Computed values

[r2SCAN] amorphous ternary oxide containing indium and zinc in a mole ratio of 5 to 1, In atom (bonded to 4 O and 1 H; to 6 O without the defect; 1.91 Å from the defect) at an O vacancy holding one H (charge +1; as H on metal; the missing O was bonded to 4 In; nearest metals In at 2.0 Å, In at 2.3 Å, In at 2.5 Å, In at 2.9 Å and Zn at 3.4 Å) (remark: such values missed their lab check, which had only other elements; a learned potential made the glass): indium-115 quadrupolar coupling C_Q = 139 MHz, quadrupolar asymmetry = 0.44
[r2SCAN] amorphous ternary oxide containing indium and zinc in a mole ratio of 2 to 1, In atom (bonded to 6 O; 3.99 Å from the defect) at an O vacancy holding one H (charge -1; as H on metal; the missing O was bonded to 3 In and 1 Zn; nearest metals In at 1.8 Å, In at 2.3 Å, Zn at 2.7 Å, In at 3.7 Å and In at 3.8 Å) (remark: such values missed their lab check, which had only other elements; a learned potential made the glass; it may ionize in a larger cell; metals trap two of the electrons, and in HSE06 such forms are almost never as stable as charge +1): indium-115 quadrupolar coupling C_Q = 197 MHz, quadrupolar asymmetry = 0.54
[HSE06 on r²SCAN geometries] amorphous In-Ga oxide (In:Ga = 3:1), In atom (bonded to 5 O; 2.85 Å from the defect) at interstitial H (charge -1; as H on metal; nearest metals In at 1.8 Å, In at 2.1 Å, In at 2.8 Å, In at 2.9 Å and In at 3.5 Å) (remark: such values missed their lab check, which had only other elements; a learned potential made the glass; usually not the lowest form at this charge): indium-115 quadrupolar coupling C_Q = 188 MHz
[r2SCAN] amorphous In-Ga oxide (In:Ga = 2:1), In atom (bonded to 6 O; to 5 O without the defect; 3.72 Å from the defect) at an O vacancy with one H 4.4 Å away (charge +1; as H on metal; the missing O was bonded to 1 In and 2 Ga; the metals nearest to the vacant site are Ga at 2.1 Å, Ga at 2.5 Å, In at 2.7 Å, In at 3.1 Å and Ga at 3.2 Å) (remark: such values missed their lab check, which had only other elements; a learned potential made the glass): indium-115 quadrupolar coupling C_Q = -190 MHz, quadrupolar asymmetry = 0.44
[LAK on r²SCAN geometries] amorphous indium gallium zinc oxide with an atomic ratio of In:Ga:Zn = 3:2:1, In atom (bonded to 5 O at 2.03 to 2.37 Å), defect-free, melt-quenched sample 3 (remark: such values missed their lab check, which had only other elements; a learned potential made the glass): indium-115 quadrupolar coupling C_Q = 179 MHz
[r2SCAN] amorphous In2O3, In atom (bonded to 5 O; 3.48 Å from the defect) at an O vacancy with one H 2.8 Å away (charge -1; as H on metal; the missing O was bonded to 4 In; the metals nearest to the vacant site are In at 1.8 Å, In at 2.1 Å, In at 2.1 Å, In at 2.6 Å and In at 3.7 Å) (remark: such values missed their lab check, which had only other elements; a learned potential made the glass; it may ionize in a larger cell; metals trap two of the electrons, and in HSE06 such forms are almost never as stable as charge +1): indium-115 quadrupolar coupling C_Q = -226 MHz, quadrupolar asymmetry = 0.19